First-principles data

Calculations on BaS2O6 (R3) with SevenNet-0+D3(BJ) (machine-learned potential) yield an arithmetic mean of the Voigt and Reuss shear moduli of 4.00 GPa, a VRH Young's modulus of 10.63 GPa, a C11 of 23.38 GPa, a C12 of 16.65 GPa, a C13 of 1.62 GPa and a C33 of 15.03 GPa.